Computed values

At the ωB97M-V/SMD//B3LYP-D4 with no outer waters level, the uncharged aqueous species [Pt(CH3N5)(OH)4(H2O)] (octahedral, singlet, ligand bound by 1 ring N, protonated at ring N; ligand, in any protonation state: 5-aminotetrazolate) shows a WBI(Pt–N_ring) of 0.38, a Pt–OH Wiberg bond index (min) of 0.44, a largest Wiberg index between platinum and any coordinated OH⁻ of 0.61 and a Pt–OH2 Wiberg bond index of 0.27.